DFT results

| Compound | Symmetry | System | Functional | Remark | CQ(¹⁷O) [MHz] | Spin-up minus spin-down electron count in the atom's Voronoi cell [electrons] |
|---|---|---|---|---|---|---|
| HfZrO4 | Pc | Ga on Hf's site next to interstitial H, polar orthorhombic phase, Hf and Zr in alternate (001) planes, charge +1, spin 1/2, about C1 symmetry, nucleus: O with 2 Hf at 2.05 to 2.12 Å and 1 Zr at 2.16 Å, 4.86 Å from the atom with the most spin | r²SCAN on HSE06 geometries | a lower, rearranged state exists | 0.92 | 0.033 |